Calculated properties

1. the reactant complex of the gas-phase silylation AlH(CH3)2 + SiH2Cl2 → Al(SiHCl2)(CH3)2 + H2, singlet: PW6B95-D3(BJ)//ωB97X-D3(BJ) (remark: not checked against measurements) enthalpy at 298 K relative to the separated reactants -34.3 kJ/mol
2. product complex for the gas-phase protonolysis reaction NbF5 + HI → NbF4I + HF, spin multiplicity 1: PW6B95-D3(BJ)//ωB97X-D3(BJ) (remark: not checked against measurements) enthalpy at 298 K relative to the separated reactants 12.7 kJ/mol
3. product complex of the gas-phase reaction Hf(CH3)2Cp2 + SiH(OSiH3)3 → Hf(Si(OSiH3)3)(CH3)2Cp + CpH, singlet; second reactant: a molecular model of a hydride; surface modeled: silica: PW6B95-D3(BJ)//ωB97X-D3(BJ) (remark: not checked against measurements) enthalpy at 298 K relative to the separated reactants 181.7 kJ/mol
4. gas-phase SiH2(CH3)2 + SiH2 → CH3SiH(CH3)SiH3 insertion intermediate, on the singlet surface, new bonds made with the old ones still present: r2SCAN-D4//ωB97X-D3(BJ) (remark: not checked against measurements) enthalpy at 298 K relative to the separated reactants -100.6 kJ/mol
5. intermediate species in the vapor-phase ligand exchange of TaCl5 with AlH3 producing TaHCl4 and AlH2Cl, on the singlet surface, new bonds made with the old ones still present: PBE0-D3(BJ)//ωB97X-D3(BJ) (remark: not checked against measurements) enthalpy at 298 K relative to the separated reactants -130.7 kJ/mol
6. product complex of the gas-phase protolysis Cu(Me-amd) + HCOOH → Cu(HCOO) + HMe-amd, singlet; HMe-amd: N,N'-dimethylacetamidine, Me-amd: N,N'-dimethylacetamidinate: PBE0-D3(BJ)//ωB97X-D3(BJ) (remark: not checked against measurements) enthalpy at 298 K relative to the separated reactants -241.9 kJ/mol
7. the reactant complex of the gas-phase reaction Si(OCH3)3(CH2CH2CH3) + Si(OH)(OSiH3)3 → Si(OCH3)2(CH2CH2CH3)(OSi(OSiH3)3) + CH3OH, singlet; second reactant: a molecular model of a lone silanol; surface modeled: silica: ωB97M-V//ωB97X-D3(BJ) (remark: not checked against measurements) enthalpy at 298 K relative to the separated reactants -54.5 kJ/mol
8. the reactant complex of the gas-phase insertion MoOCl4 + SiCl2 → MoO(SiCl3)Cl3, singlet: ωB97M-V//ωB97X-D3(BJ) (remark: not checked against measurements) enthalpy at 298 K relative to the separated reactants -32.0 kJ/mol
9. reactant complex of the gas-phase reaction Hf(CH3O)(MeCp)2(CH3) + SiH3NHSiH3 → Hf(N(SiH3)2)(CH3O)(MeCp)2 + CH4, singlet; second reactant: a molecular model of an imide bridge; surface modeled: silicon nitride: r2SCAN-D4//ωB97X-D3(BJ) (remark: not checked against measurements) enthalpy at 298 K relative to the separated reactants -29.2 kJ/mol
10. product complex of the gas-phase protolysis Ti(N(CH3)2)4 + CH3OH → Ti(N(CH3)2)3(CH3O) + HN(CH3)2, spin multiplicity 1: PBE0-D3(BJ)//ωB97X-D3(BJ) (remark: not checked against measurements) enthalpy at 298 K relative to the separated reactants -93.4 kJ/mol
11. reactant complex of the gas-phase reaction Ru(C2H5)Cp(CO)2 + Si(O)(OSiH3)3 → Ru(C2H4)Cp(CO)2 + Si(OH)(OSiH3)3, doublet; second reactant: a molecular model of a non-bridging oxygen, which is an Si-O radical; surface modeled: silica: PBE0-D3(BJ)//ωB97X-D3(BJ) (remark: not checked against measurements) enthalpy at 298 K relative to the separated reactants -96.7 kJ/mol
12. product complex (PC) for the silylation Co(CH2CHCH2)(CO)3(g) + SiH4(g) → Co(SiH3)(CO)3(g) + CH3CHCH2(g), spin multiplicity 1: r2SCAN-D4//ωB97X-D3(BJ) (remark: not checked against measurements) enthalpy at 298 K relative to the separated reactants -69.1 kJ/mol
13. intermediate species in the vapor-phase ligand exchange of TaCl5 with BH3 producing TaHCl4 and BH2Cl, on the singlet surface, new bonds made with the old ones still present: r2SCAN-D4//ωB97X-D3(BJ) (remark: not checked against measurements) enthalpy at 298 K relative to the separated reactants -78.5 kJ/mol
14. reactant complex of the gas-phase ligand exchange MoOF4 + SiH3N(CH3)2 → MoO(N(CH3)2)F3 + SiH3F, spin multiplicity 1: r2SCAN-D4//ωB97X-D3(BJ) (remark: not checked against measurements) enthalpy at 298 K relative to the separated reactants -78.8 kJ/mol
15. intermediate species in the vapor-phase ligand exchange of MoO2F2 with AlH(CH3)2 producing MoH(O)2F and Al(CH3)2F, on the singlet surface, new bonds made with the old ones still present: r2SCAN-D4//ωB97X-D3(BJ) (remark: not checked against measurements) enthalpy at 298 K relative to the separated reactants -140.0 kJ/mol
16. the reactant complex of the gas-phase reaction Ru(EtCp)2 + C6H5OH → Ru(OC6H5)(EtCp) + EtCpH, singlet; second reactant: a molecular model of a phenolic hydroxyl; surface modeled: an oxidised carbon mask, or a resist; EtCpH: 1-ethylcyclopentadiene: r2SCAN-D4//ωB97X-D3(BJ) (remark: not checked against measurements) enthalpy at 298 K relative to the separated reactants -32.2 kJ/mol
17. encounter complex in the gas-phase protolytic reaction of NbF5 with HCOOH yielding Nb(HCOO)F4 and HF, spin multiplicity 1: PW6B95-D3(BJ)//ωB97X-D3(BJ) (remark: not checked against measurements) enthalpy at 298 K relative to the separated reactants -90.7 kJ/mol
18. encounter complex in the gas-phase protolytic reaction of BCl3 with HCOOH yielding BCl2OCHO and HCl, spin multiplicity 1: ωB97M-V//ωB97X-D3(BJ) (remark: not checked against measurements) enthalpy at 298 K relative to the separated reactants -42.2 kJ/mol
19. complex between the products MoF4 and Si(O)(NH2)3 of the gas-phase reaction of MoOF4 with Si(NH2)3, doublet; second reactant: a molecular model of a K centre, which is a threefold Si with an unpaired electron; surface modeled: silicon nitride: PW6B95-D3(BJ)//ωB97X-D3(BJ) (remark: not checked against measurements) enthalpy at 298 K relative to the separated reactants -338.0 kJ/mol
20. reactant complex of the gas-phase abstraction Ru(CH2CHCHCH2)(PhEt) + OH → Ru(cyclo[C(CHCH3)CHCHCHCHCH])(CH2CHCHCH2) + H2O, doublet; PhEt: ethylbenzene: r2SCAN-D4//ωB97X-D3(BJ) (ωB97X-V for some structures) (remark: not checked against measurements) enthalpy at 298 K relative to the separated reactants -151.5 kJ/mol
21. CuCl···Si2H6 precursor complex on the gas-phase silylation pathway to Cu(SiH3) + SiH3Cl, spin multiplicity 1: PBE0-D3(BJ)//ωB97X-D3(BJ) (remark: not checked against measurements) enthalpy at 298 K relative to the separated reactants -112.9 kJ/mol
22. the product complex of the gas-phase ligand exchange TiF4 + SiH(CH3)3 → TiHF3 + SiF(CH3)3, singlet: r2SCAN-D4//ωB97X-D3(BJ) (remark: not checked against measurements) enthalpy at 298 K relative to the separated reactants 15.6 kJ/mol
23. reactant complex of the gas-phase ligand exchange Sc(MeCp)3 + AlH3 → ScH(MeCp)2 + AlH2(MeCp), spin multiplicity 1: PW6B95-D3(BJ)//ωB97X-D3(BJ) (remark: not checked against measurements) enthalpy at 298 K relative to the separated reactants -67.0 kJ/mol
24. product complex for the gas-phase ligand-exchange reaction NbI5 + AlH(CH3)2 → NbHI4 + Al(CH3)2I, spin multiplicity 1: PW6B95-D3(BJ)//ωB97X-D3(BJ) (remark: not checked against measurements) enthalpy at 298 K relative to the separated reactants -141.2 kJ/mol
25. the reactant complex of the gas-phase oxidative addition CoCp(CO) + SiH2Cl2 → CoH(SiHCl2)Cp(CO), triplet: PBE0-D3(BJ)//ωB97X-D3(BJ) (remark: not checked against measurements) enthalpy at 298 K relative to the separated reactants -13.5 kJ/mol
26. intermediate species in the vapor-phase ligand exchange of TaF5 with TiCl4 producing TaClF4 and TiCl3F, on the singlet surface, new bonds made with the old ones still present: ωB97M-V//ωB97X-D3(BJ) (remark: not checked against measurements) enthalpy at 298 K relative to the separated reactants -53.0 kJ/mol
27. product complex for the gas-phase ligand-exchange reaction AlCl3 + Al(CH3)3 → Al(CH3)Cl2 + Al(CH3)2Cl, spin multiplicity 1: PW6B95-D3(BJ)//ωB97X-D3(BJ) (remark: not checked against measurements) enthalpy at 298 K relative to the separated reactants -168.8 kJ/mol
28. product complex for the gas-phase ligand-exchange reaction GaF3 + AlH3 → GaHF2 + AlH2F, spin multiplicity 1: ωB97M-V//ωB97X-D3(BJ) (remark: not checked against measurements) enthalpy at 298 K relative to the separated reactants -314.2 kJ/mol
29. the product complex of the gas-phase ligand exchange MoO2Br2 + Si2H6 → MoH(O)2Br + SiH3SiH2Br, singlet: r2SCAN-D4//ωB97X-D3(BJ) (remark: not checked against measurements) enthalpy at 298 K relative to the separated reactants 46.0 kJ/mol
30. the product complex of the gas-phase protolysis Ni(CH2CHCH2)Cp + CH3OH → Ni(CH3O)Cp + CH3CHCH2, singlet: r2SCAN-D4//ωB97X-D3(BJ) (remark: not checked against measurements) enthalpy at 298 K relative to the separated reactants -14.5 kJ/mol
31. reactant complex of the gas-phase abstraction Ru(CH2CHCHCH2)(PhEt) + H → Ru(cyclo[C(CHCH3)CHCHCHCHCH])(CH2CHCHCH2) + H2, doublet; PhEt: ethylbenzene: PW6B95-D3(BJ)//ωB97X-D3(BJ) (remark: not checked against measurements) enthalpy at 298 K relative to the separated reactants -78.9 kJ/mol
32. the reactant complex of the gas-phase oxidative addition Rh(C2H4)Cp + NH3 → RhH(C2H4)(NH2)Cp, singlet: PBE0-D3(BJ)//ωB97X-D3(BJ) (remark: not checked against measurements) enthalpy at 298 K relative to the separated reactants -106.9 kJ/mol